crystal	space group	system	functional	remark	result
cleavage of the Ga–N bond by H3PO4 in water for the Ga(NH2)2(NH3)-NHGa(NH2)2(NH3) cluster model of GaN	-	3 additional explicit H₂O, etchant at 1 mol L⁻¹, path starting with binding of the new group at the metal center	LC-ωPBE-D3(BJ)/SMD//B3LYP-D4	this method missed its lab check; includes the metal's uptake of water; the metal may hold too few waters; forms with a further bridge, which can be much lower, were left out	Gibbs energy of the reactant complex relative to the separated reactants (25 °C) -253.5 kJ/mol; Gibbs energy of the first transition state relative to the separated reactants (Ga-O forms, 25 °C) -236.2 kJ/mol; Gibbs energy of the intermediate relative to the separated reactants (with the bond whole and a new group other than water on the metal, 25 °C) -286.1 kJ/mol; Gibbs energy of the second transition state relative to the separated reactants (Ga-N breaks, 25 °C) -244.4 kJ/mol; Gibbs energy of the product complex relative to the separated reactants (25 °C) -285.4 kJ/mol
splitting of surface-bound SiH2I2 into adsorbed SiH2I and one iodine adatom on the silicon-terminated (10-12) face of TaSi2 precovered with 9.2 chlorine atoms per square nanometer	-	lateral cell area: 1.53 nm²	RPBE//rev-vdW-DF2	the layer has a lower arrangement that the search missed; the barrier may be too high, as the path starts above the reactants' lowest state; the surface itself rearranges; counts from the reactant's rearranged layer; the top may be too high, as its layer is in a higher form than the reactant's; may include a further rebuilding of the surface; the layer is metastable; DFT didn't follow the whole path; it binds differently on the clean surface	energy of the transition state less that on the clean surface, both relative to the gas 3.99 eV
non-crystalline In-Zn oxide of metal composition In:Zn = 1:1	-	O atom (bonded to 2 In and 2 Zn; 2.74 Å from the defect) at an O vacancy holding one H (charge +1; as H on metal; the missing O was bonded to 1 In and 3 Zn; nearest metals In at 1.8 Å, Zn at 2.1 Å, Zn at 2.3 Å, Zn at 3.1 Å and Zn at 3.3 Å)	HSE06 on r²SCAN geometries	such values missed their lab check; a learned potential made the glass; includes a lasting rearrangement of the glass	quadrupole coupling C_Q of ¹⁷O -0.71 MHz
a perfect crystal of fcc Cu	-	pulled normal to (321) at 0 K with the lateral lattice held and no shear, in its smallest cell, which allows no slip	r2SCAN meta-GGA	not checked against measurements	ideal tensile strength (the highest normal stress) 22.4 GPa
hydroxylated α-quartz SiO2(0001) with 9.7 geminal Si–OH per nm²	-	gain peak (mostly the antisymmetric deformation of CH3 bonded to Si) in the infrared difference spectrum (after less before, reacting groups only, field normal to the surface, 20 cm-1 line width) of the step O-H* + SiMe3(NMe2) → O-SiMe3* + HNMe2, A_cell = 1.4 nm²	r²SCAN+rVV10	such values missed their lab check in r2SCAN+rVV10; the product may have lower forms	harmonic wavenumber 1458 cm-1
the reaction Mo((CH3)3CN)2(N(CH3)2)2* → Mo((CH3)3CN)2(CH3NCH2)(N(CH3)2)* + H* on Mo(110) precovered with 24.0 B per nm²	-	1.75 nm² cell	optB88-vdW//rev-vdW-DF2	the same calculation in rev-vdW-DF2 missed its lab check on clean surfaces' barriers; the search may have missed a lower arrangement of the layer	activation barrier from the adsorbed reactant 0.91 eV; energy of the transition state relative to the gas-phase reactant -3.40 eV
gallium vacancy in the vicinity of the interface between a pseudomorphic Al0.25Ga0.75N layer and GaN(0001)	-	GaN (0001) Ga-face against Al0.25Ga0.75N, interface 1, 6.2 Å into GaN, site bonded to 4 N	HSE06 hybrid DFT	one site in one model; the defect moves or rebonds away from this site; this method missed its lab check	transition level above valence band of Al0.25Ga0.75N (+3/0) 1.13 eV; transition level below conduction band of Al0.25Ga0.75N (+3/0) 2.59 eV
germanium	#227	ordered substitutional alloy with As occupying 1/16 of the Ge sites, electrically neutral F-43m cell of Ge15As, shear loading along [11-2] on (111), fully relaxed apart from the imposed shear	r2SCAN meta-GGA	-	volume change (at 1.4% shear strain) 0.0 %; volume change (at 3.5% shear strain) -0.1 %; volume change (at 7% shear strain) -0.2 %; volume change (at 10.5% shear strain) -0.6 %; volume change (at 14% shear strain) -1.1 %; volume change (at 17.5% shear strain) -1.2 %